HSE run on Mo4CrW5Co2 in C2/m finished: atomic volume = 14.7 Å3/atom
SCAN run on M'-LuTaO4, -0.75% biaxial strain in the (010) plane finished: conduction-band effective mass = 1.93 m₀
PET-OMat-S (machine-learned potential) run on trigonal CoPtPd2Si5 in P3m1 finished: single-crystal elastic constant C11 = 146.8 GPa, single-crystal elastic constant C12 = 137.6 GPa, single-crystal elastic constant C13 = 107.0 GPa, single-crystal elastic constant C33 = 186.4 GPa, single-crystal elastic constant C44 = -29.79 GPa
HSE12 run on hexagonal RbCuSe in P6_3/mmc finished: calculated E_gap = 1.63 eV
vdW-DF-C09 run on trigonal Hf2Nb2CN in P3m1, on the lattice of Ti2Nb2CN finished: DOS within ~0.2 eV of E_F = 0.556 states/eV per atom
r2SCANh run on Cs2PbF2I4 in I4/mmm finished: calculated minimum direct band gap = 1.263 eV
HISS run on rutile NbO2 in P42/mnm finished: calculated E_gap = 0.00 eV [experiment: NbO2 (I41/a): band gap = 0.88 eV]
GGA-PBEsol run on rhombohedral InSbSe2 in R-3m finished: single-crystal elastic constant C44 = 40.95 GPa, Poisson's ratio from the Hill-averaged bulk and shear moduli = 0.292, longitudinal acoustic velocity (polycrystalline average) = 3.482 km s⁻¹, S-wave velocity of the polycrystalline material = 1.889 km s⁻¹, Debye temperature Θ_D from the average sound velocity = 211.5 K
r²SCAN run on orthorhombic LaZn2GeC in Cmcm, -0.8% biaxial strain in the (001) plane finished: length of lattice vector a = 3.918 Å, lattice parameter b = 12.07 Å, unit cell dimension c = 7.347 Å, ρ_calc = 6.775 g cm⁻³, mean distance to the closest neighbouring atom = 2.238 Å, shortest center-to-vertex distance in the C coordination polyhedron = 1.962 Å
HSE run on orthorhombic SrAu2GeO4 in I222, -3% uniaxial strain along [010], other dimensions held finished: calculated minimum direct band gap = 2.043 eV, elastic strain energy = 6.836 meV/atom, uniaxial stress (tension positive) = -4.055 GPa
r²SCAN run on HfZr2Pt4Ge4 in Immm, at 4 GPa (remark: doubtful: the average over energy may be far from the value at the Fermi level itself, and can even change the other way) finished: DOS within ~0.4 eV of E_F = 0.299 states/eV per atom
GGA-PBEsol run on Lu3Si7 in Cmmm finished: Debye temperature Θ_D from the average sound velocity = 391.9 K